Simulation summary

crystal & symmetry & system & theory & result \\
\hline
monoclinic aluminium niobate & - & arsenic at the oxygen position (site 2 of 4), 1 out of 32 & GGA-PBE & lattice constant a 12.21 Å; lattice constant b 3.861 Å; lattice constant c 6.565 Å; mean distance from the doped site to its 4 nearest neighbours 2.515 Å; change in volume per atom 1.860 % \\
SnPb2Mg3Se6 & No. 12 & - & r²SCAN & lattice constant a 7.079 Å; lattice constant b 12.26 Å; lattice constant c 7.215 Å; density 6.061 g/cm³; mean distance to the nearest neighbour 2.840 Å; β of the conventional cell 109.1 ° \\
Hf3CN2 & No. 12 & - & r²SCAN & lattice constant a 5.585 Å; lattice constant b 9.700 Å; lattice constant c 3.228 Å \\
ordered AlTe0.5Se0.5 & - & freestanding sheet & GGA-PBEsol & lattice constant a 3.897 Å; height between the outermost atoms 5.026 Å \\